Relaxed structures from a DFT study of an As vacancy near the interface of HfO2 on In-terminated InAs(001)

They can include metastable forms and reference structures, such as a clean host or a free molecule. Learned potentials proposed many of the starting structures, and made any amorphous part.

A periodic cell (As39H2Hf42In48O95, charge +3), relaxed in r2SCAN:
226
Lattice="12.2171 0 0 0 12.2171 0 -0.5656 0.4822 28.2393" pbc="T T T"
O 0.848 0.708 0.042
In 12.004 2.747 0.222
In 5.909 3.271 0.171
In 8.636 6.891 0.388
In 9.309 11.892 0.45
In 2.892 0.16 0.63
In 2.782 6.525 0.756
As 10.692 7.952 1.61
As 1.224 4.617 1.695
As 7.392 4.897 1.704
As 7.372 10.772 1.797
As 10.386 1.602 1.882
As 4.594 1.67 1.911
As 4.573 8.025 1.867
As 1.353 10.722 1.994
In 2.909 3.228 3.232
In 11.941 6.208 3.208
In 8.879 3.312 3.281
In 9.066 9.28 3.257
In 6.009 0.108 3.448
In 12.022 0.105 3.383
In 5.948 6.338 3.384
In 2.959 9.307 3.488
As 1.363 1.723 4.812
As 4.37 4.774 4.824
As 1.304 7.708 4.799
As 7.489 1.719 4.901
As 10.478 4.739 4.856
As 7.587 7.786 4.894
As 10.472 10.813 4.91
As 4.468 10.849 4.999
In 2.859 0.214 6.381
In 8.989 0.156 6.447
In 12.05 3.22 6.395
In 5.912 3.255 6.373
In 2.808 6.218 6.386
In 12.003 9.204 6.38
In 6.085 9.312 6.444
In 9.091 6.283 6.517
As 4.443 7.735 7.836
As 1.283 10.853 7.849
As 4.381 1.727 7.902
As 10.558 1.659 7.936
As 7.418 4.789 7.915
As 1.294 4.786 7.981
As 7.558 10.813 8.048
As 10.699 7.696 8.129
In 3.168 9.593 9.107
In 5.923 0.194 9.421
In 9.037 3.275 9.367
In 2.886 3.259 9.45
In 5.896 6.266 9.512
In 12.013 12.29 9.525
In 9.101 9.222 9.609
In 0.17 6.353 9.906
As 7.453 1.779 10.838
As 1.252 1.751 10.898
As 10.439 4.839 10.979
As 4.238 4.888 11.019
As 4.415 10.852 10.987
As 7.382 7.799 11.054
As 10.721 10.649 11.176
In 8.849 12.199 12.196
In 5.959 3.383 12.344
In 2.328 6.41 12.274
In 2.799 0.223 12.352
In 11.84 3.165 12.459
In 8.857 6.241 12.6
In 5.88 9.309 12.674
In 11.848 9.792 13.631
As 10.127 1.64 13.743
As 4.501 1.698 13.659
As 1.193 4.601 13.986
As 4.01 7.939 14.005
As 7.678 10.729 13.967
As 7.285 4.745 14.175
As 10.483 7.578 14.24
As 1.621 11.324 14.406
In 5.995 12.351 15.117
In 3.065 3.187 15.212
In 11.737 0.526 15.428
In 5.428 6.167 15.407
In 8.484 2.729 15.528
In 11.513 5.483 15.545
O 11.127 10.628 15.818
In 3.249 9.708 15.947
In 9.396 9.17 16.007
O 3.841 4.928 16.053
O 10.007 4.142 16.157
O 5.142 10.807 16.213
O 6.692 1.702 16.427
O 2.744 1.747 16.607
O -0.115 2.12 16.766
H 7.956 9.403 16.899
O 9.485 1.653 17.15
O 1.553 9.244 17.277
O 10.824 8.368 17.549
O 5.582 6.37 17.587
O 8.414 6.593 17.624
O 11.767 5.357 17.693
Hf -0.235 10.149 17.709
O 4.129 9.039 17.793
Hf 10.689 3.24 17.855
Hf 1.469 1.744 18.019
Hf 3.856 5.31 18.066
Hf 5.673 10.375 18.178
O 0.732 11.97 18.191
Hf 5.821 1.834 18.265
O 4.69 3.387 18.283
Hf 10.205 6.693 18.525
O 10.09 10.888 18.485
O 7.511 11.405 18.526
O 4.896 12.299 18.473
O 2.267 3.917 18.555
O 2.277 6.545 18.685
Hf 9.062 0.503 18.78
Hf 7.038 6.816 18.962
O 6.893 8.892 19.024
Hf 2.576 8.676 19.074
O 7.551 2.056 19.227
O 0.096 3.102 19.208
O 9.726 4.628 19.157
Hf 0.762 5.171 19.451
O 10.006 2.148 19.631
O 0.436 9.632 19.631
O 2.576 1.285 19.668
Hf 8.636 9.965 19.714
O 2.874 10.616 19.697
O 11.749 6.882 19.949
O 9.007 7.777 19.857
O 4.352 5.132 20.042
O 7.218 5.096 20.054
Hf 3.469 3.242 20.234
O 4.329 7.918 20.168
O 5.307 10.467 20.23
Hf 8.441 3.516 20.325
O 5.041 1.91 20.399
Hf 1.214 11.515 20.392
Hf 4.225 12.143 20.443
O 11.726 12.543 20.529
O 9.035 11.845 20.688
O 2.135 4.926 20.994
Hf 11.533 2.384 21.097
O 1.832 7.883 21.087
Hf -0.074 8.43 21.249
O 10.224 9.542 21.203
O -0.298 4.556 21.38
Hf 3.453 6.529 21.419
O 6.87 7.317 21.485
Hf 5.611 8.917 21.483
O 7.675 9.787 21.677
O 1.229 2.539 21.815
O 2.635 12.166 21.815
O 5.8 12.362 21.887
O 9.72 3.234 21.985
O 6.969 3.3 22.007
O 8.874 5.856 22.031
Hf 8.868 7.963 22.005
O 0.399 10.469 22.139
Hf 10.572 11.519 22.067
O 3.73 2.921 22.27
Hf 6.893 5.324 22.326
O 4.987 5.619 22.514
Hf 5.51 1.972 22.589
O 10.856 7.456 22.633
O 11.207 1.161 22.697
Hf 10.557 5.102 22.802
O 4.213 8.077 22.76
Hf 1.412 4.476 22.89
Hf 2.315 1.461 23.207
O 5.588 10.11 23.218
Hf 7.145 11.419 23.156
O 2.726 5.889 23.325
O 9.027 12.277 23.354
O 0.081 5.651 23.831
Hf 9.834 1.953 23.951
O 8.607 8.066 23.97
O 10.838 10.632 24.026
O 4.077 1.061 24.086
O 6.693 1.069 24.083
O 11.107 3.514 24.115
O 1.892 3.161 24.325
O 6.858 5.35 24.34
O 1.03 0.431 24.358
Hf 4.527 6.146 24.436
Hf 0.724 10.594 24.357
Hf 4.262 9.259 24.538
O 9.83 5.74 24.676
O 0.391 8.592 24.69
O 2.743 10.584 24.708
Hf 10.6 7.831 24.796
O 8.394 3.028 24.88
O 7.774 10.547 24.95
O 5.763 7.822 25.05
O 3.199 7.654 25.258
O 10.625 0.95 25.509
O 4.143 4.549 25.454
Hf 11.591 4.813 25.709
Hf 7.478 8.593 25.699
Hf 9.624 11.202 25.658
Hf 7.015 1.825 25.943
Hf 8.258 4.883 25.865
O 9.723 9.137 26.04
O 5.071 10.451 26.023
Hf 3.93 12.251 25.968
Hf 1.357 7.374 26.091
O 1.381 5.34 26.186
O 11.536 6.824 26.247
Hf 0.322 1.002 26.276
Hf 2.538 3.668 26.293
O 0.2 11.106 26.304
O 2.426 1.421 26.544
O 0.272 3.119 26.571
O 8.098 6.767 26.602
O 8.221 0.485 26.655
O 5.28 1.277 26.678
O 6.919 3.647 26.961
O 10.041 4.335 26.967
H 2.926 6.707 27.412
O 1.035 8.45 27.746
O 6.944 8.92 27.654
O 10.091 11.17 27.682
O 3.532 11.472 27.841
O 3.362 4.025 28.021
In -0.389 10.011 28.15
In 5.199 10.113 28.182

A periodic cell (As39H2Hf42In48O95, charge +1), relaxed in r2SCAN:
226
Lattice="12.2171 0 0 0 12.2171 0 -0.5656 0.4822 28.2393" pbc="T T T"
O 0.878 0.731 0.039
In 12.041 2.758 0.249
In 5.901 3.266 0.229
In 8.625 6.887 0.407
In 9.287 11.895 0.466
In 2.857 0.101 0.736
In 2.768 6.513 0.77
As 10.663 7.961 1.63
As 1.217 4.617 1.727
As 7.394 4.895 1.716
As 7.346 10.777 1.794
As 10.374 1.616 1.856
As 4.566 1.661 1.931
As 4.54 8.021 1.879
As 1.308 10.686 2.048
In 11.918 6.223 3.219
In 2.896 3.213 3.266
In 8.865 3.29 3.288
In 9.006 9.276 3.265
In 12.004 0.139 3.378
In 5.928 6.333 3.378
In 5.97 0.098 3.451
In 2.897 9.259 3.522
As 1.362 1.69 4.849
As 4.383 4.748 4.83
As 10.456 4.726 4.844
As 7.46 1.708 4.906
As 1.274 7.666 4.857
As 7.498 7.815 4.907
As 10.42 10.856 4.865
As 4.427 10.831 4.995
In 11.976 9.3 6.312
In 2.838 0.143 6.428
In 8.956 0.162 6.445
In 5.889 3.22 6.388
In 12.034 3.216 6.363
In 2.847 6.195 6.381
In 8.993 6.259 6.426
In 5.955 9.303 6.487
As 4.343 1.707 7.938
As 10.545 1.664 7.924
As 7.406 4.764 7.925
As 4.334 7.759 7.918
As 10.556 7.775 7.944
As 1.323 10.741 7.895
As 1.29 4.77 7.953
As 7.499 10.812 8.03
In 2.792 3.226 9.441
In 9.075 3.317 9.366
In 5.881 6.304 9.444
In -0.172 12.275 9.407
In 5.789 12.284 9.417
In 0.219 6.682 9.515
In 2.489 8.904 9.484
In 9.034 9.216 9.529
As 7.452 1.712 10.751
As 1.267 1.658 10.919
As 10.61 4.978 10.85
As 4.228 10.61 10.869
As 4.291 4.821 10.989
As 7.4 7.767 11.045
As 10.691 10.664 11.062
In 8.896 12.248 12.175
In 11.876 3.215 12.313
In 6.02 3.295 12.305
In 2.865 12.329 12.305
In 8.958 6.231 12.515
In 5.926 9.394 12.538
In 2.995 6.095 12.914
In 11.903 9.731 13.316
As 4.53 1.639 13.64
As 10.194 1.7 13.7
As 7.735 10.742 13.937
As 1.207 4.498 14.045
As 7.37 4.702 14.11
As 10.528 7.607 14.203
As 4.309 7.998 14.19
As 1.601 11.246 14.346
In 6.045 12.334 15.106
In 3.155 3.124 15.243
In 11.761 0.51 15.364
In 8.521 2.723 15.499
In 11.529 5.525 15.542
In 5.644 6.108 15.504
In 9.421 9.305 15.887
O 11.112 10.73 15.922
O 3.93 4.921 16.019
In 3.232 9.757 15.98
O 10.051 4.148 16.141
O 5.157 10.817 16.222
O 6.7 1.7 16.428
O 2.754 1.7 16.628
O -0.118 2.077 16.772
H 8.051 9.352 16.921
O 9.469 1.676 17.156
O 1.553 9.255 17.3
O 10.835 8.38 17.535
O 5.608 6.361 17.636
O 8.41 6.57 17.649
O 11.779 5.378 17.692
Hf -0.252 10.153 17.721
Hf 10.702 3.244 17.842
O 4.125 9.064 17.814
Hf 1.462 1.72 18.027
Hf 3.855 5.308 18.048
Hf 5.677 10.384 18.185
O 0.757 11.964 18.244
Hf 5.833 1.831 18.26
O 4.697 3.383 18.267
O 2.273 3.931 18.532
Hf 10.215 6.722 18.506
O 10.101 10.899 18.54
O 7.52 11.415 18.523
O 4.897 12.304 18.483
O 2.285 6.555 18.676
Hf 9.072 0.51 18.786
Hf 7.059 6.825 19.009
O 6.896 8.904 19.027
O 9.736 4.623 19.148
Hf 2.571 8.687 19.087
O 7.557 2.054 19.236
O 0.106 3.107 19.204
Hf 0.763 5.178 19.445
O 10.02 2.146 19.63
O 2.594 1.316 19.676
O 0.442 9.629 19.654
Hf 8.634 9.977 19.724
O 2.877 10.622 19.722
O 9.014 7.789 19.857
O 4.356 5.142 20.019
O 11.748 6.888 19.952
O 7.223 5.089 20.069
Hf 3.478 3.244 20.222
O 4.33 7.933 20.175
O 5.312 10.478 20.241
Hf 8.453 3.518 20.322
O 5.053 1.92 20.401
Hf 1.207 11.505 20.415
Hf 4.224 12.155 20.453
O 11.727 12.545 20.55
O 9.02 11.86 20.705
O 2.142 4.922 20.979
Hf 11.532 2.391 21.103
O 1.831 7.876 21.093
O 10.218 9.55 21.217
Hf -0.072 8.431 21.263
O -0.296 4.566 21.377
Hf 3.46 6.528 21.409
O 6.871 7.32 21.466
Hf 5.61 8.927 21.493
O 7.67 9.792 21.69
O 1.219 2.54 21.823
O 2.632 12.179 21.819
O 5.793 12.371 21.897
O 6.972 3.302 22.021
O 9.72 3.251 21.979
O 8.873 5.869 22.033
Hf 8.867 7.974 22.015
Hf 10.561 11.528 22.081
O 0.392 10.464 22.154
O 3.724 2.928 22.259
Hf 6.9 5.32 22.338
O 4.991 5.619 22.499
Hf 5.503 1.981 22.597
O 10.852 7.463 22.64
O 11.184 1.176 22.701
Hf 10.555 5.111 22.804
O 4.221 8.072 22.765
Hf 1.411 4.484 22.879
Hf 2.308 1.469 23.222
O 5.576 10.12 23.227
Hf 7.135 11.431 23.177
O 2.725 5.9 23.305
O 9.017 12.284 23.369
O 0.079 5.653 23.827
Hf 9.828 1.958 23.975
O 8.596 8.076 23.971
O 10.826 10.642 24.036
O 4.077 1.071 24.083
O 6.685 1.076 24.092
O 11.093 3.523 24.116
O 1.009 0.434 24.345
O 1.879 3.178 24.312
O 6.848 5.362 24.343
Hf 4.525 6.155 24.422
Hf 0.711 10.601 24.38
Hf 4.255 9.266 24.553
O 9.824 5.751 24.671
O 0.377 8.595 24.696
O 2.733 10.591 24.71
Hf 10.587 7.837 24.807
O 8.379 3.038 24.877
O 7.76 10.555 24.964
O 5.756 7.828 25.056
O 3.186 7.659 25.253
O 4.132 4.546 25.405
O 10.627 0.959 25.518
Hf 11.582 4.82 25.711
Hf 7.467 8.599 25.721
Hf 9.615 11.215 25.676
Hf 8.256 4.884 25.888
Hf 7.003 1.837 25.956
O 9.708 9.143 26.044
O 5.048 10.446 26.044
Hf 3.91 12.263 25.991
Hf 1.348 7.381 26.105
O 1.372 5.348 26.181
Hf 0.336 1.016 26.292
Hf 2.539 3.678 26.289
O 11.525 6.828 26.251
O 0.196 11.115 26.317
O 2.422 1.452 26.484
O 0.26 3.132 26.566
O 8.097 6.774 26.604
O 8.219 0.5 26.653
O 5.277 1.268 26.686
O 6.909 3.654 26.97
O 10.025 4.35 26.956
H 2.897 6.724 27.41
O 6.923 8.91 27.661
O 10.079 11.181 27.685
O 1.015 8.455 27.752
O 3.49 11.487 27.842
O 3.385 4.073 27.982
In -0.408 10.015 28.189
In 5.169 10.109 28.212

A periodic cell (As39H2Hf42In48O95, net moment 1 μB), relaxed in r2SCAN:
226
Lattice="12.2171 0 0 0 12.2171 0 -0.5656 0.4822 28.2393" pbc="T T T"
O 0.861 0.736 0.04
In 12.022 2.757 0.237
In 5.896 3.251 0.208
In 8.616 6.881 0.408
In 9.288 11.896 0.448
In 2.86 0.121 0.711
In 2.753 6.525 0.766
As 10.669 7.955 1.608
As 1.204 4.622 1.712
As 7.374 4.889 1.707
As 7.356 10.78 1.79
As 10.365 1.612 1.853
As 4.566 1.669 1.931
As 4.532 8.029 1.866
As 1.316 10.69 2.021
In 2.891 3.234 3.249
In 11.899 6.212 3.207
In 9.029 9.276 3.247
In 8.845 3.281 3.277
In 5.973 0.1 3.443
In 12.001 0.12 3.357
In 5.895 6.324 3.36
In 2.911 9.29 3.512
As 1.368 1.678 4.806
As 10.435 4.717 4.836
As 4.352 4.765 4.843
As 1.277 7.674 4.817
As 7.476 7.824 4.849
As 7.449 1.71 4.909
As 10.44 10.837 4.87
As 4.433 10.852 5.001
In 12.012 3.153 6.312
In 12.055 9.312 6.311
In 8.96 0.15 6.431
In 2.848 0.183 6.433
In 5.866 3.227 6.388
In 8.904 6.241 6.369
In 2.841 6.274 6.39
In 5.979 9.313 6.471
As 10.448 7.835 7.849
As 10.534 1.648 7.924
As 1.334 4.683 7.889
As 7.379 4.754 7.937
As 4.378 7.781 7.913
As 1.371 10.765 7.9
As 4.337 1.742 7.969
As 7.498 10.829 8.025
In 11.714 6.004 9.148
In 8.94 3.181 9.37
In 12.027 12.24 9.411
In 5.858 12.365 9.437
In 5.822 6.258 9.489
In 2.84 3.264 9.558
In 2.756 9.135 9.554
In 9.023 9.266 9.578
As 1.265 1.637 10.921
As 7.432 1.693 10.895
As 4.379 10.76 10.949
As 10.378 4.764 10.999
As 7.381 7.766 11.04
As 4.124 5.01 11.099
As 10.806 10.553 11.066
In 9.042 12.19 12.202
In 5.893 3.399 12.314
In 11.966 3.196 12.41
In 2.836 12.325 12.387
In 8.892 6.308 12.635
In 2.416 6.787 12.615
In 5.934 9.361 12.611
In 0.287 9.045 12.834
As 4.48 1.692 13.66
As 10.23 1.695 13.73
As 7.728 10.795 13.938
As 1.231 4.684 13.994
As 7.322 4.691 14.131
As 10.568 7.639 14.203
As 4.274 7.99 14.189
As 1.532 11.05 14.266
In 6.01 12.38 15.103
In 3.055 3.2 15.202
In 11.822 0.432 15.315
In 8.51 2.708 15.504
In 11.483 5.509 15.516
In 5.567 6.109 15.473
In 9.408 9.451 15.726
In 3.257 9.763 15.951
O 11.061 10.809 16.046
O 10.031 4.122 16.149
O 3.902 4.916 16.063
O 5.188 10.842 16.23
O 6.688 1.714 16.441
O 2.704 1.743 16.587
O -0.153 2.014 16.786
H 8.2 9.329 16.954
O 9.424 1.68 17.191
O 1.572 9.265 17.313
O 5.609 6.348 17.641
O 10.892 8.363 17.575
O 11.773 5.362 17.691
O 8.427 6.543 17.656
Hf -0.261 10.12 17.734
Hf 10.697 3.22 17.839
O 4.136 9.079 17.815
Hf 1.452 1.711 18.019
Hf 3.862 5.304 18.068
Hf 5.692 10.382 18.18
Hf 5.841 1.832 18.277
O 4.692 3.374 18.302
O 0.787 11.955 18.283
O 2.272 3.928 18.549
Hf 10.233 6.726 18.499
O 7.536 11.407 18.536
O 4.907 12.304 18.493
O 10.122 10.9 18.625
O 2.289 6.551 18.695
Hf 9.086 0.497 18.811
Hf 7.068 6.812 18.992
O 6.906 8.89 19.012
Hf 2.578 8.689 19.077
O 0.106 3.092 19.208
O 9.742 4.601 19.163
O 7.554 2.042 19.27
Hf 0.76 5.167 19.438
O 2.598 1.303 19.672
O 10.025 2.131 19.652
O 0.459 9.627 19.676
Hf 8.642 9.963 19.727
O 2.896 10.604 19.753
O 9.023 7.785 19.864
O 4.356 5.129 20.047
O 11.756 6.873 19.97
O 7.224 5.082 20.078
Hf 3.466 3.234 20.232
O 4.339 7.92 20.178
O 5.335 10.472 20.243
Hf 8.462 3.514 20.329
O 5.046 1.914 20.423
Hf 1.217 11.513 20.395
Hf 4.233 12.142 20.456
O 11.72 12.532 20.57
O 8.991 11.854 20.759
O 2.133 4.922 20.988
Hf 11.535 2.383 21.108
O 1.838 7.872 21.112
O 10.222 9.542 21.241
Hf -0.06 8.424 21.266
O -0.297 4.548 21.389
Hf 3.457 6.523 21.41
O 6.876 7.313 21.475
Hf 5.613 8.916 21.489
O 7.672 9.772 21.696
O 1.23 2.534 21.82
O 2.641 12.183 21.824
O 5.804 12.364 21.895
O 9.721 3.239 21.997
O 6.97 3.299 22.033
O 8.876 5.857 22.041
Hf 8.873 7.962 22.013
Hf 10.569 11.518 22.087
O 0.399 10.465 22.168
O 3.725 2.934 22.277
Hf 6.897 5.318 22.331
O 4.992 5.624 22.512
Hf 5.504 1.979 22.592
O 10.855 7.45 22.648
O 11.192 1.172 22.714
Hf 10.56 5.106 22.809
O 4.222 8.075 22.77
Hf 1.415 4.478 22.883
Hf 7.155 11.42 23.142
Hf 2.316 1.465 23.218
O 5.585 10.122 23.225
O 2.728 5.894 23.317
O 9.036 12.268 23.421
O 0.085 5.65 23.833
Hf 9.835 1.958 23.977
O 8.603 8.066 23.975
O 10.839 10.627 24.046
O 4.08 1.067 24.092
O 6.695 1.073 24.08
O 11.101 3.522 24.127
O 1.882 3.171 24.32
O 6.855 5.36 24.346
O 1.021 0.433 24.352
Hf 4.526 6.154 24.429
Hf 0.725 10.599 24.367
Hf 4.267 9.268 24.548
O 9.829 5.747 24.68
O 0.387 8.594 24.693
O 2.745 10.59 24.71
Hf 10.593 7.838 24.804
O 8.385 3.038 24.88
O 7.756 10.544 24.951
O 5.762 7.827 25.058
O 3.195 7.662 25.258
O 4.136 4.546 25.42
O 10.632 0.962 25.528
Hf 11.588 4.821 25.715
Hf 7.475 8.597 25.716
Hf 9.607 11.215 25.65
Hf 7.002 1.834 25.939
Hf 8.254 4.885 25.88
O 9.708 9.144 26.042
O 5.055 10.45 26.045
Hf 3.916 12.26 25.989
Hf 1.355 7.381 26.098
O 1.377 5.351 26.183
Hf 0.334 1.009 26.291
Hf 2.536 3.675 26.291
O 11.53 6.831 26.251
O 0.217 11.116 26.318
O 2.425 1.445 26.51
O 8.213 0.498 26.642
O 0.27 3.133 26.568
O 8.097 6.769 26.609
O 5.277 1.276 26.687
O 6.907 3.651 26.962
O 10.032 4.345 26.964
H 2.9 6.722 27.417
O 1.017 8.459 27.742
O 6.927 8.91 27.66
O 10.08 11.185 27.668
O 3.503 11.489 27.847
O 3.374 4.068 27.99
In -0.408 10.02 28.165
In 5.177 10.111 28.209

A periodic cell (As39H2Hf42In48O95, charge -1), relaxed in r2SCAN:
226
Lattice="12.2171 0 0 0 12.2171 0 -0.5656 0.4822 28.2393" pbc="T T T"
O 0.826 0.764 0.03
In 12.007 2.789 0.233
In 5.895 3.299 0.221
In 8.605 6.909 0.432
In 9.284 11.958 0.448
In 2.843 0.164 0.709
In 2.7 6.604 0.791
As 10.629 8.022 1.641
As 1.147 4.702 1.706
As 7.328 4.959 1.732
As 7.33 10.859 1.765
As 4.523 1.742 1.935
As 10.321 1.701 1.857
As 4.466 8.109 1.889
As 1.268 10.776 2.037
In 2.857 3.347 3.238
In 11.868 6.293 3.249
In 8.825 3.391 3.317
In 8.961 9.356 3.262
In 5.963 0.183 3.427
In 11.961 0.232 3.376
In 5.829 6.403 3.374
In 2.833 9.366 3.544
As 1.267 1.891 4.791
As 10.383 10.937 4.849
As 7.397 1.821 4.909
As 4.288 4.865 4.873
As 10.354 4.881 4.897
As 1.216 7.755 4.878
As 7.367 7.931 4.851
As 4.388 10.957 4.958
In 2.841 0.405 6.279
In 8.882 0.223 6.409
In 5.83 3.345 6.417
In 11.97 3.388 6.399
In 8.824 6.45 6.445
In 11.895 9.363 6.35
In 2.755 6.322 6.473
In 5.856 9.394 6.491
As 1.418 10.91 7.654
As 10.452 1.768 7.888
As 4.246 1.885 7.959
As 7.337 4.872 7.964
As 4.281 7.865 7.993
As 10.271 8.041 7.967
As 7.373 10.945 7.97
As 1.166 4.937 8.065
In 0.045 0.315 9.116
In 5.796 0.286 9.396
In 8.943 3.341 9.418
In 11.89 6.656 9.543
In 2.707 9.415 9.494
In 2.754 3.414 9.56
In 5.819 6.382 9.563
In 9.013 9.719 9.745
As 0.29 9.068 10.506
As 7.434 1.752 10.854
As 1.304 1.642 10.971
As 10.49 4.856 10.967
As 7.5 7.829 11.039
As 4.462 10.78 10.952
As 4.153 5.028 11.159
In 9.01 11.928 11.768
In 5.91 3.378 12.308
In 11.881 3.138 12.425
In 2.864 12.242 12.412
In 8.972 6.273 12.62
In 5.998 9.283 12.642
In 2.6 6.49 12.994
In 0.721 8.611 13.042
As 10.217 1.401 13.538
As 4.521 1.636 13.651
As 7.815 10.809 13.837
As 1.245 4.417 14.12
As 7.42 4.603 14.107
As 10.664 7.591 14.208
As 4.481 7.892 14.321
As 1.603 10.927 14.291
In 6.08 12.323 15.063
In 11.875 0.355 15.255
In 3.164 3.086 15.292
In 8.607 2.563 15.397
In 11.508 5.452 15.509
In 5.766 6.016 15.555
In 9.432 9.451 15.614
In 3.337 9.716 15.952
O 10.09 4.001 16.087
O 4.004 4.86 16.067
O 11.095 10.764 16.05
O 5.289 10.796 16.228
O 6.728 1.651 16.421
O 2.82 1.627 16.676
O -0.107 1.929 16.762
H 8.265 9.291 16.881
O 9.468 1.603 17.155
O 1.603 9.216 17.327
O 10.942 8.309 17.611
O 11.778 5.307 17.693
O 5.654 6.298 17.702
O 8.45 6.504 17.674
Hf -0.237 10.062 17.729
Hf 10.73 3.154 17.809
O 4.167 9.06 17.836
Hf 1.477 1.628 18.023
Hf 3.894 5.268 18.062
Hf 5.864 1.778 18.239
Hf 5.734 10.346 18.178
O 4.733 3.335 18.304
O 0.817 11.897 18.31
O 2.304 3.89 18.536
Hf 10.262 6.685 18.503
O 7.568 11.366 18.533
O 4.929 12.256 18.499
O 10.152 10.853 18.628
O 2.315 6.512 18.693
Hf 9.116 0.448 18.785
Hf 7.108 6.786 19.031
O 6.95 8.861 19.009
O 9.749 4.53 19.13
Hf 2.598 8.657 19.079
O 7.573 1.99 19.241
O 0.132 3.041 19.193
Hf 0.787 5.118 19.421
O 10.049 2.075 19.632
O 2.612 1.264 19.694
O 0.479 9.587 19.689
Hf 8.674 9.929 19.733
O 2.918 10.561 19.78
O 9.057 7.746 19.883
O 4.378 5.089 20.048
O 11.781 6.821 19.983
O 7.257 5.043 20.102
Hf 3.497 3.194 20.215
O 4.364 7.887 20.19
Hf 8.476 3.459 20.302
O 5.366 10.436 20.253
O 5.069 1.872 20.423
Hf 1.235 11.467 20.414
Hf 4.254 12.101 20.459
O 11.745 12.498 20.587
O 9.016 11.821 20.749
O 2.15 4.88 20.977
Hf 11.545 2.352 21.099
O 1.857 7.834 21.118
Hf -0.041 8.382 21.268
O 10.238 9.516 21.252
O -0.287 4.51 21.381
Hf 3.475 6.483 21.403
O 6.895 7.286 21.467
Hf 5.626 8.886 21.504
O 7.685 9.749 21.714
O 1.229 2.499 21.829
O 2.663 12.146 21.839
O 5.811 12.331 21.91
O 9.724 3.217 21.977
O 6.981 3.262 22.039
Hf 8.887 7.947 22.029
O 8.888 5.85 22.066
Hf 10.577 11.495 22.089
O 0.408 10.435 22.185
O 3.733 2.904 22.267
Hf 6.919 5.281 22.327
O 5.015 5.597 22.507
Hf 5.511 1.952 22.588
O 11.18 1.159 22.713
O 10.868 7.436 22.664
Hf 10.575 5.087 22.804
O 4.238 8.039 22.787
Hf 1.431 4.447 22.87
Hf 2.327 1.438 23.214
O 5.588 10.095 23.241
Hf 7.157 11.397 23.159
O 2.745 5.862 23.304
O 9.033 12.248 23.415
O 0.1 5.619 23.818
Hf 9.811 1.95 23.961
O 8.608 8.069 23.991
O 4.087 1.051 24.102
O 6.705 1.064 24.084
O 11.081 3.511 24.128
O 10.833 10.611 24.055
O 1.892 3.151 24.316
O 6.864 5.363 24.347
O 1.023 0.426 24.354
Hf 4.543 6.145 24.418
Hf 0.718 10.593 24.378
Hf 4.263 9.254 24.561
O 9.84 5.749 24.679
O 0.388 8.589 24.701
O 2.736 10.572 24.721
Hf 10.592 7.844 24.816
O 8.379 3.048 24.88
O 7.753 10.543 24.976
O 5.763 7.822 25.079
O 3.194 7.644 25.26
O 4.149 4.535 25.404
O 10.623 0.967 25.515
Hf 11.597 4.823 25.703
Hf 7.475 8.594 25.738
Hf 9.607 11.22 25.662
Hf 6.99 1.849 25.939
Hf 8.262 4.893 25.883
Hf 3.906 12.258 26.001
Hf 1.355 7.39 26.112
O 9.712 9.148 26.063
O 5.034 10.446 26.06
O 1.388 5.359 26.168
Hf 0.323 1.025 26.284
Hf 2.541 3.682 26.282
O 11.537 6.827 26.253
O 0.192 11.131 26.323
O 2.416 1.451 26.521
O 8.211 0.523 26.634
O 0.274 3.148 26.562
O 8.104 6.774 26.629
O 5.273 1.269 26.689
O 6.907 3.665 26.97
O 10.037 4.349 26.957
H 2.862 6.75 27.451
O 0.988 8.501 27.736
O 6.911 8.924 27.671
O 10.058 11.216 27.679
O 3.482 11.51 27.862
O 3.377 4.101 27.971
In -0.431 10.057 28.191
In 5.159 10.13 28.227
